DFT results

We ran DFT-r2SCAN on AuInS2 [R-3m] (remark: without LO-TO splitting) and found that its top zone-centre optical mode is 419 1/cm.

We ran r2SCAN+U on CuNiInF6 [No. 163] (at 300 K) and found that its phonon frequency below which 50% of the heat is carried is 50 1/cm and its phonon frequency below which 90% of the heat is carried is 196 1/cm.